DFT results

* Tl2O (space group R-3m), sheet, 2 layers: rVV10 cleavage energy 0.44 J/m2